Relaxed structures from a DFT study of the reaction SiH2Cl2* → SiHCl2* + H* on Si-terminated tetragonal WSi2(112) precovered with 14.5 F per nm²

They can include metastable forms and reference structures, such as a clean host or a free molecule. Learned potentials proposed many of the starting structures, and made any amorphous part.

A slab (F18Si60W24), relaxed in rev-vdW-DF2 with the first 48 atoms held:
102
Lattice="12.8777 0 0 -3.2607 9.6582 0 0 0 25" pbc="T T F"
Si 3.079 3.092 6
Si 9.518 3.092 6
Si -0.154 6.311 6
Si 6.285 6.311 6
Si 3.051 9.531 6
Si 9.49 9.531 6
Si 5.51 2.3 6.67
Si 11.949 2.3 6.67
Si 2.276 5.519 6.67
Si 8.715 5.519 6.67
Si -0.957 8.739 6.67
Si 5.482 8.739 6.67
W 1.479 1.485 7.322
W 7.918 1.485 7.322
W 4.685 4.705 7.322
W 11.124 4.705 7.322
W 1.451 7.924 7.322
W 7.89 7.924 7.322
Si 3.887 0.671 7.973
Si 10.326 0.671 7.973
Si 0.654 3.89 7.973
Si 7.093 3.89 7.973
Si 3.86 7.109 7.973
Si 10.299 7.109 7.973
Si 3.085 3.098 8.643
Si 9.524 3.098 8.643
Si -0.148 6.317 8.643
Si 6.29 6.317 8.643
Si 3.057 9.537 8.643
Si 9.496 9.537 8.643
W 5.493 2.283 9.294
W 11.932 2.283 9.294
W 2.26 5.503 9.294
W 8.699 5.503 9.294
W -0.973 8.722 9.294
W 5.465 8.722 9.294
Si 1.462 1.468 9.946
Si 7.901 1.468 9.946
Si 4.668 4.688 9.946
Si 11.107 4.688 9.946
Si 1.435 7.907 9.946
Si 7.874 7.907 9.946
Si 3.893 0.676 10.616
Si 10.332 0.676 10.616
Si 0.66 3.896 10.616
Si 7.099 3.896 10.616
Si 3.866 7.115 10.616
Si 10.304 7.115 10.616
W 3.054 3.071 11.241
W 9.494 3.083 11.242
W -0.166 6.295 11.242
W 9.484 9.521 11.246
W 6.283 6.301 11.253
W 3.042 9.534 11.29
Si 11.857 2.316 11.927
Si -0.97 8.666 11.941
Si 5.477 8.692 11.93
Si 5.41 2.296 12.052
Si 2.25 5.429 12.066
Si 8.682 5.46 12.073
Si 1.423 1.448 12.483
Si 7.889 1.508 12.505
Si 4.707 4.713 12.527
Si 11.134 4.72 12.532
Si 1.445 7.86 12.472
Si 7.943 7.936 12.538
W 3.836 0.656 13.242
W 10.311 0.678 13.163
W 3.935 7.149 13.184
W 10.371 7.137 13.188
W 0.633 3.871 13.264
W 7.115 3.91 13.276
Si 2.785 9.216 13.847
Si 9.407 9.432 13.839
Si 5.816 5.869 14.361
Si 12.106 2.112 14.525
Si 2.296 2.267 14.527
Si 8.985 2.317 14.476
Si -0.651 5.784 14.451
Si -0.789 8.605 14.608
Si 5.731 8.628 14.565
F 2.871 6.272 15.014
F 0.414 7.215 15.021
F 6.897 7.255 15.014
F 5.96 2.935 15.095
Si 1.991 4.844 15.099
Si 8.495 4.895 15.099
F 9.315 6.354 15.051
Si 5.018 1.562 15.193
F 3.374 3.86 15.335
F 9.918 3.949 15.26
F 6.413 0.516 15.464
F 5.359 5.511 15.869
F 1.861 1.884 16.03
F 8.524 2.017 15.991
F -1.123 5.532 15.971
F 11.879 2.105 16.116
F 5.337 8.847 16.106
F -1.198 8.786 16.151
F 8.009 4.927 16.608
F 1.51 4.957 16.608
F 4.543 1.631 16.702
